In8P2As4BiSb (I-42m, no. 121) by DFT (r2SCAN) → density 5.630 g cm⁻³, mean NN distance 2.656 Å, a 6.192 Å, cell length c 24.79 Å, ⟨d_NN⟩ (In site, 4-fold coordination) 2.684 Å
PdCr2Se6 (P-31m, no. 162), under an applied pressure of 2 GPa by vdW-DF2 → total magnetic moment per atom 0.52 μB per atom